Relaxed structures from a DFT study of the ligand transfer F* + Sn(acac)2 → acac* + SnF(acac), which hands acac to a top Mg atom (originally bonded to 5 F) on MgF2(110)

They can include metastable forms and reference structures, such as a clean host or a free molecule. Learned potentials proposed many of the starting structures, and made any amorphous part.

A slab (C5F95H7Mg48O2), relaxed in r2SCAN+rVV10 with the first 40 atoms held:
157
Lattice="13.0206 0 0 6.5103 12.1487 0 0 0 27.5" pbc="T T F"
F 0.002 -0.001 6
F 6.512 -0.001 6
F 6.512 3.036 6
F 13.023 3.036 6
F 6.512 6.074 6
F 13.022 6.073 6
F 6.512 9.111 6
F 13.022 9.111 6
Mg 6.51 1.518 7.135
Mg 13.02 1.518 7.135
Mg 6.51 4.555 7.135
Mg 13.02 4.555 7.135
Mg 6.51 7.592 7.135
Mg 13.02 7.592 7.135
Mg 6.51 10.629 7.135
Mg 13.02 10.629 7.135
F 2.028 1.517 7.167
F 4.482 1.518 7.162
F 8.538 1.517 7.167
F 10.992 1.518 7.162
F 4.481 4.555 7.162
F 8.538 4.554 7.167
F 10.992 4.554 7.162
F 15.048 4.555 7.167
F 4.481 7.592 7.162
F 8.538 7.591 7.167
F 10.992 7.591 7.162
F 15.048 7.592 7.167
F 8.538 10.629 7.167
F 10.992 10.629 7.162
F 15.048 10.629 7.167
F 17.503 10.629 7.162
Mg 3.255 -0.001 7.346
Mg 9.765 -0.001 7.346
Mg 3.255 3.036 7.346
Mg 9.765 3.036 7.346
Mg 3.255 6.074 7.346
Mg 9.765 6.073 7.346
Mg 9.765 9.11 7.346
Mg 16.275 9.111 7.346
F 6.508 0.003 8.548
F 6.509 6.07 8.548
F 6.503 9.109 8.549
F 13.013 9.112 8.549
F 6.506 3.036 8.554
F 13.015 3.036 8.552
F 13.016 6.074 8.55
F 19.526 12.147 8.55
F 3.268 0.015 9.259
F 9.768 -0.001 9.258
F 3.272 3.036 9.275
F 9.767 3.036 9.257
F 3.268 6.057 9.259
F 9.768 6.073 9.258
F 9.775 9.106 9.254
F 16.285 9.115 9.254
Mg 0.007 -0.001 10.534
F 1.298 1.518 10.535
F 7.812 1.519 10.532
Mg 9.77 1.517 10.526
F 11.722 1.515 10.536
Mg 6.514 3.036 10.534
Mg 13.025 3.036 10.539
F 7.813 4.553 10.531
Mg 9.77 4.555 10.526
F 11.722 4.557 10.536
F 14.319 4.554 10.536
Mg 6.517 6.08 10.523
Mg 13.027 6.073 10.534
F 5.216 7.594 10.536
F 7.814 7.598 10.515
Mg 9.769 7.592 10.53
F 11.723 7.591 10.54
F 14.318 7.598 10.516
Mg 16.276 7.593 10.511
Mg 6.511 9.112 10.534
Mg 13.022 9.109 10.534
F 7.808 10.623 10.516
Mg 9.766 10.628 10.512
F 11.726 10.627 10.536
F 14.324 10.623 10.515
Mg 16.279 10.63 10.529
F 18.233 10.63 10.54
Mg 13.027 12.141 10.522
Mg 3.258 1.53 10.579
F 5.225 1.516 10.571
Mg 3.258 4.542 10.579
F 5.225 4.556 10.571
F 9.755 0.001 11.806
F 9.762 3.036 11.803
F 9.754 6.071 11.807
F 16.253 6.111 11.784
F 9.763 9.109 11.801
F 16.274 9.112 11.8
F 9.743 12.111 11.785
F 3.25 3.035 11.862
F 6.583 3.036 12.548
F 12.994 3.036 12.52
F 6.583 6.106 12.507
F 13.02 6.086 12.518
F 6.525 9.108 12.524
F 13.035 9.113 12.524
F 6.511 12.136 12.518
F 13.09 12.114 12.506
F 4.533 1.44 13.717
Mg 9.802 3.036 13.706
F 4.534 4.633 13.711
Mg 9.773 6.075 13.715
Mg 16.268 6.075 13.688
Mg 9.779 9.114 13.711
Mg 16.289 9.107 13.71
Mg 9.758 12.146 13.689
Mg 16.284 12.146 13.714
F 15.048 4.585 13.849
F 2.029 1.489 13.855
Mg 6.504 1.485 13.853
F 8.546 1.532 13.935
F 11.002 1.507 13.903
Mg 13.051 1.519 13.931
Mg 3.31 3.038 13.873
F 8.545 4.539 13.939
Mg 6.503 4.587 13.857
F 11.001 4.564 13.903
Mg 13.051 4.554 13.931
F 4.495 7.589 13.899
Mg 6.521 7.596 13.941
F 8.552 7.594 13.932
F 11.001 7.593 13.896
Mg 13.029 7.59 13.934
F 15.055 7.604 13.915
Mg 6.519 10.63 13.934
F 8.544 10.617 13.915
F 11.005 10.632 13.9
Mg 13.032 10.625 13.941
F 15.062 10.627 13.93
F 17.511 10.627 13.894
F 6.54 0.022 15.069
F 13.005 3.036 15.073
F 6.537 6.051 15.071
F 13.015 6.074 15.076
F 6.505 9.111 15.081
F 13.016 9.11 15.081
F 19.524 12.146 15.076
O 6.353 3.034 15.159
O 3.52 3.051 15.806
C 6.429 3.019 16.457
H 8.333 2.106 16.64
H 8.358 3.878 16.65
C 3.969 3.039 16.97
C 7.821 2.997 17.014
C 5.35 3.018 17.314
H 1.977 2.868 17.718
H 7.846 2.99 18.1
C 2.975 3.072 18.099
H 5.575 3.005 18.372
H 2.984 4.067 18.552
H 3.241 2.362 18.883
